We ran r²SCAN+rVV10 on an inhibitor layer of 1-hexyne (bound by BuCCH + OH* → C6H9* + H2O) on amorphous HfO2 with 6.7 OH per 100 Å² of surface (0.8 molecules per nm² in a 1.19 nm² surface cell) (remark: one patch of a glass that a learned potential made) and found that its mean C-Hf bond length to the surface is 2.27 Å, its Bader charge of the largest adsorbed moiety of a molecule, averaged over the molecules is -0.69 e and its change in the cell's dipole moment from the uninhibited surface (positive if its positive end points outward) is -0.09 e Å.
We ran ωB97M-V//ωB97X-D3(BJ) on the gas-phase dissociative ionization e⁻ + TaHF4 → TaHF3 + F⁺ + 2 e⁻ (remark: not checked against measurements) and found that its thermochemical reaction threshold ΔE(0 K) is 23.44 eV.
When a single sulfur atom on a pristine suspended single-layer 1H-WS2 membrane is calculated with rev-vdW-DF2 on r²SCAN+rVV10 geometries (remark: barely checked against measurements), the adsorption energy E_ads at the most favourable site (referenced to the free atom, positive means bound) is 1.98 eV.
When the reaction O-H* + HfCl4 → O-HfCl3* + HCl (first ligand exchange) on hydroxylated In2O3 (bixbyite) (111), 3.4 bridging OH/nm^2 (1.78 nm² slab cell) is calculated with rev-vdW-DF2//r²SCAN+rVV10 (remark: not checked against measurements), the adsorption energy before reaction, E(adsorbed) − E(separated) is -2.11 eV and the energy of the separated products relative to the separated reactants, at the best site found is -0.98 eV.
When the gas-phase dissociative electron attachment e⁻ + MoCp2(NH2)2 → MoCp2(NH2) + NH2⁻ is calculated with r²SCAN-D4//ωB97X-D3(BJ) (remark: not checked against measurements), the thermochemical reaction threshold ΔE(0 K) is 1.48 eV.
We ran a collision-limit estimate on PBE0-D3(BJ) on the gas-phase reaction Sr(NEtMe)2 → Sr(NEtMe) + NEtMe (remark: not checked against measurements) and found that its log10 of the upper limit to the high-pressure-limit rate constant (s⁻¹) at 200 °C is -6.9, its log10 of the upper limit to the high-pressure-limit rate constant (s⁻¹) at 300 °C is -2.2 and its log10 of the upper limit to the high-pressure-limit rate constant (s⁻¹) at 400 °C is 1.1.
We ran RPBE on the Σ59 (3 3 10)[1-10] symmetric tilt grain boundary in bcc W (remark: not checked against measurements) and found that its work of separation is 4.59 J/m2.
When Ir on Al's site in Al3Ir in P63/mmc (the 4f Al site) is calculated with PBEsol + defect scattering theory (remark: not checked against measurements; the lattice has imaginary phonons in one or more functionals), the Tr(Δρ0)/(3c) (c → 0) is 58.3 μΩ cm per at.%.
When gaseous HfCl3(NHtBu) (name: (tert-butylamido)trichlorohafnium) is calculated with ωB97X-D3(BJ), the net atomic charge of hafnium in the Hirshfeld scheme is 0.66 e, the minimum Hirshfeld charge on a single Cl atom is -0.21 e, the maximum Cl partial atomic charge (Hirshfeld) is -0.19 e and the Hirshfeld charge on the tert-butylamido ligand is -0.05 e.
When a Si atom (bonded to N and 3 C) of intact adsorbed SiMe3(NMe2) on pristine rhodium (111) substrate (adsorption density 1.01 nm⁻²) is calculated with RPBE ΔSCF on r²SCAN+rVV10 geometries (remark: not checked against measurements; the hole is probably overscreened in this small cell), the core-level Si 2p3/2 binding-energy shift (relative to Si bonded to N and 3 C in gaseous SiMe3(NMe2), after adding the adsorbate-free surface's work function) is 0.16 eV.
When near-interface oxygen vacancy in a-Hf0.5Zr0.5O2/a-SiO2 (5.6 Å from interface 1 in a-Hf0.5Zr0.5O2, coordinated by 3 Zr) is calculated with hybrid DFT (HSE06) (remark: one site in one model), the total spin magnetic moment (q = +2) is 0.00 μB and the shortest distance between Zr atoms on opposite sides of the vacancy, charge state +2 is 3.18 Å.
When lone Re atom on a substrate-free pristine 1T-ZrS2 single layer is calculated with HSE06+rVV10 on r²SCAN+rVV10 geometries (remark: not checked against measurements), the penetration barrier through the sheet from the landing site is 1.77 eV.
When a full inhibitor layer of acetone (bound by acetone → C3H5O* + ½ H2) on bare Cu(111) (1.48 nm² cell, 4.7 molecules per nm²) is calculated with optB88-vdW//r²SCAN+rVV10 (remark: r2SCAN+rVV10 missed its lab check on layers' densities and losses; the full layer is unfavourable at 200 °C and 100 Pa), the total reaction energy of the layer divided by its number of molecules is 0.03 eV and the reaction energy of putting back the most weakly held molecule is 0.06 eV.
When the reaction Cl* + H* → HCl(g) (recombinative desorption) at the two atoms of the upper terrace's last dimer (Si-Cl and Si-H) on otherwise clean Si(001)-(2×1) with rebonded SB step edges (4.73 nm² slab cell) is calculated with RPBE//r²SCAN+rVV10 (remark: not checked against measurements; a structure isn't fully relaxed; its electronic state is in doubt; the steps were kept buckled, though a level form with spins is lower in some methods), the reaction energy to the adsorbed products, before desorption is 2.34 eV.
We ran B2GP-PLYP-D3(BJ)//ωB97X-D3(BJ) on the gas-phase dissociation Hf(OMe)4(NCMe) → Hf(OMe)3(NCMe) + OCH3 (NCMe: acetonitrile) (remark: not checked against measurements) and found that its ΔE_diss(0 K) is 4.38 eV.
We ran rev-vdW-DF2 on the elementary step SiClN(CH3)2* → N(CH3)2* + SiCl* on Ni-terminated δ-phase Ni2Si(100) (b < a < c setting) (remark: not checked against measurements) and found that its energy of reaction with all species adsorbed separately is 0.39 eV.
We ran DFT (r2SCAN) on an O atom (bonded to 2 In and 2 Ga; 3.15 Å from the defect) at an O vacancy holding one H (charge +1; as H on metal; the missing O was bonded to 3 Ga; nearest metals Ga at 1.8 Å, Ga at 2.2 Å, Ga at 2.3 Å, Ga at 2.8 Å and Ga at 3.4 Å) in amorphous indium gallium oxide with an atomic In:Ga ratio of 1:5 (remark: not checked against measurements; a learned potential made the glass; without the cell's charged background, about 0.2 eV higher per unit of positive charge; with the core hole its sign may differ) and found that its O 1s XPS binding energy shift (initial-state approximation) referenced to the mean of all O sites in the defect-free film is 0.12 eV and its initial-state ΔBE(O 1s) vs. the same atom without the defect is 0.04 eV.
We ran r²SCAN+rVV10 on (Ti, C)-codoped rock-salt Al0.67Sc0.33N with 4.17% of the cations replaced by Ti and 4.17% of the anions by C (zero pressure, one Al30Sc16Ti2C2N46 SQS) and found that its unit-cell volume per cation site is 18.91 Å3.
We ran r²SCAN+rVV10//PBE0-D3(BJ) on the gas-phase reaction SiI2(CH3)2 → C2H6 + SiI2 (remark: not checked against measurements) and found that its enthalpy of reaction at 298 K is 209.7 kJ/mol.
We ran DFT (r2SCAN) on an In atom (bonded to 5 O; 2.78 Å from the defect) at an O vacancy (charge +2; the missing O was bonded to 3 In and 1 Zn; nearest metals In at 2.1 Å, In at 2.4 Å, Zn at 2.5 Å, In at 2.8 Å and Zn at 3.1 Å) in amorphous In-Ga-Zn oxide (In:Ga:Zn = 2:1:1) (remark: such values missed their lab check, which had only other elements; a learned potential made the glass; includes a lasting rearrangement of the glass) and found that its indium-115 quadrupolar coupling C_Q is 233 MHz and its quadrupolar asymmetry parameter ηQ is 0.89.
When the gas-phase reaction ZnCl2(SMe2) → ZnCl2 + Me2S is calculated with PBE0-D3(BJ), the r(Zn-S), leaving ligand, reactant geometry is 2.427 Å, the summed Wiberg-Mayer bond order to the departing ligand is 0.22, the compliance-based force constant of the bond that breaks is 60 N/m, the atoms-in-molecules (AIM) charge on the leaving ligand in the reactant is 0.17 e and the ΔE_elec for dissociation into unrelaxed fragments is 113 kJ/mol.
We ran HSE06 on r²SCAN+rVV10 geometries on layered hexagonal (held flat) AlN with Sc on 33.3% of the cation sites, with the dopants filling adjacent basal planes in turn (stress-free, Al32Sc16N48 cell) (remark: this method missed its lab check) and found that its calculated electronic band gap (counting any defect levels) is 3.37 eV.
When Si on Ga's site next to a vacancy of Ga in wurtzite GaN in P63mc (charge 0, spin 1, about C1 symmetry, nucleus: Ga with 4 N at 1.91 to 1.99 Å, 5.15 Å from the atom with the most spin) is calculated with hybrid DFT (HSE06) (remark: the ground state is unsure; the isotropic part lacks core polarization), the gallium-69 contact hyperfine constant is -55.0 MHz and the ⁶⁹Ga anisotropic hyperfine parameter b (A∥ = a + 2b) is 0.55 MHz.
We ran harmonic transition-state theory on r²SCAN+rVV10//rev-vdW-DF2 on CH3CHCH3(ads) → CH3CCH3(ads) + H(ads) on Si-terminated tetragonal WSi2(112) (remark: the same calculation in rev-vdW-DF2 missed its lab check on barriers; the barrier may be too low, as DFT didn't follow the whole path) and found that its log10 of the rate constant of the forward reaction in s⁻¹ at 200 °C is -3.6, its log10 of the rate constant of the forward reaction in s⁻¹ at 300 °C is -0.8, its log10 of the rate constant of the forward reaction in s⁻¹ at 400 °C is 1.2 and its log10 kb (s⁻¹ per site, unit coverages) at 300 °C is 3.7.
We ran LAK on r²SCAN geometries on a Ga atom (with a share of the trapped electrons; neighbours O at 1.87, 1.88 and 1.89 Å; nearest metal In at 2.70 Å; 1.62 Å from the defect) at an O vacancy (charge 0; the missing O was bonded to 2 In and 1 Ga; nearest metals Ga at 1.6 Å, In at 1.8 Å, In at 2.4 Å, Ga at 3.4 Å and In at 3.6 Å) in amorphous InGaZnO4 of low density (4.75 g/cm³) (remark: such values missed their lab check; a learned potential made the glass) and found that its C_Q(⁷¹Ga) is 9.8 MHz and its quadrupolar asymmetry parameter ηQ is 0.57.
When an adatom of Al on free-standing monolayer h-BN is calculated with r²SCAN+rVV10 + spin-orbit coupling (remark: the conduction band edge is a weakly bound state; such values missed their lab check), the donor ionization energy (+/0) is 3.27 eV and the (0/−) level's depth below the conduction band minimum is 0.35 eV.
We ran ωB97M-V//ωB97X-D3(BJ) on the gas-phase dissociative ionization e⁻ + Ti(NHMe)(OMe)3 → Ti(OMe)3⁺ + NHMe + 2 e⁻ (remark: not checked against measurements) and found that its thermochemical reaction threshold ΔE(0 K) is 9.80 eV.
We ran hybrid DFT (HSE06) on an O vacancy near the interface of amorphous Al2O3 on amorphous InGa3Zn2O8 (4.0 Å into the amorphous Al2O3 from interface 2, at a site bonded to 3 Al) (remark: one site in one model; a metastable level; this method missed its lab check; includes rebonding) and found that its vertical CTL (0 → +1) referenced to the VBM of a-InGa3Zn2O8 is 1.30 eV, its lattice relaxation energy following the vertical 0 → +1 transition is 1.49 eV and its ΔQ between the relaxed geometries of charge states +1 and 0 is 4.1 amu^½ Å.
When the etch step (*O)SiF3 + HCl(g) → *OH + SiClF3(g) (HCl breaking the last Si-O back bond; once the site has reacted with 1 HF) on hydroxylated (0001) surface of α-quartz SiO2 with 9.7 geminal silanol groups nm⁻² (lateral cell area of 1.44 nm²) is calculated with r²SCAN+rVV10, the new O–H bond length in the product is 0.98 Å.
We ran B2GP-PLYP-D3(BJ)//ωB97X-D3(BJ) on the gas-phase dissociative ionization e⁻ + SiF3(NH2) → SiF2(NH2) + F⁺ + 2 e⁻ (remark: not checked against measurements) and found that its thermochemical reaction threshold ΔE(0 K) is 24.33 eV.
When InCa in No. 221 (crystal structure from r2SCAN) is calculated with hybrid DFT (HSE06) (remark: the lattice has imaginary phonons at 295 K in one or more functionals), the ρ₀λ product (constant mean free path approximation) is 12.4 ×10⁻¹⁶ Ω m².
When Fe on Si's site in Si2N2O in Cmc21 (in its lowest form at each charge) is calculated with DD-r²SCAN (remark: not checked against measurements), the acceptor ionization energy (0/−) is 1.78 eV, the ∂(ε(0/-1) − E_VBM)/∂P is 18 meV/GPa and the pressure coefficient of the (0/-1) transition level relative to the conduction band, as depth below the CBM is 45 meV/GPa.